{"formula": "substitutional O at the Ti site 1.8 Å below the Si-terminated C54-TiSi₂(111) surface", "case": "unit cell with a < b < c, O leaves the site during geometry optimization", "xc": "RPBE on rescaled rev-vdW-DF2 geometries", "remark": "the same calculation in rev-vdW-DF2 missed its lab check on pure metals; the clean surface is partly reconstructed; metastable, as the impurity lies over 1 eV lower away from the site", "energy to replace one titanium atom with oxygen, using gaseous H₂O minus H₂ as the source and solid titanium as the sink [eV]": 3.48, "impurity segregation energy, E(this site) − E(same site type 4.7 Å deep) [eV]": -0.32}
{"formula": "Hf substituting for one Ir atom 0.7 Å beneath the stepped Ir(211) surface", "xc": "rev-vdW-DF2", "remark": "this method missed its lab check on pure metals", "reaction energy ΔE for host + Hf(s) → Hf-substituted host + Ir(s) [eV]": -3.04, "impurity segregation energy, E(this site) − E(same site type 4.6 Å deep) [eV]": -0.78}